First-principles data

We ran LDA on GaSc₂F₉ in P-3m1, #164 and found that its computed bandgap is 6.34 eV.

When Al₃IrLa in I4mm, #107 is calculated with MGGAC, the computed bandgap is 0.00 eV.

When ordered Ge₀.₅Si₃.₅C in Cm, #8 is calculated with PBEsol, the computed bandgap is 0.00 eV.

When the (11-20) surface of CrMoCN in P-3m1 (5.5 Å film) is calculated with r2SCAN (remark: doubtful), the computed bandgap is 0.00 eV.